Simulation summary

r2SCAN run on Li1 N3 Ti1 [No. 12], element: N finished: mean screening shift of N 1s = 1.22 eV